GaF<sub>3</sub> (01-12) with one GaF<sub>3</sub> unit added, added Ga atom (originally bonded to 6 F) carrying 2 NMe2 (the surface has 2 F fewer), 2.01 nm² cell
functional: r2SCAN+rVV10
remark: a state may be metastable
Ga Bader charge: 1.97 e
total Bader charge of the ligands: -0.72 e
Δz of the Ga atom (positive outward): 0.11 Å
shortest gallium–surface bond length: 2.00 Å
remaining back-bond count of the Ga atom to the surface: 2